ScTaO4 (P-4m2), at 9 GPa; HSEsol; computed smallest direct gap 4.441 eV
Zn2HfGeO6 (R3); PBE; computed smallest direct gap 2.831 eV
LiInTe2 (R3m); PBE (remark: doubtful: the gap is so narrow that the bands may be crossed or inverted); computed smallest direct gap 0.105 eV [measured: LiInTe2 (tetragonal, I-42d): band gap = 1.5 eV (direct)]
ScInGa2O6 (R3), at 6 GPa; AM05; computed smallest direct gap 3.212 eV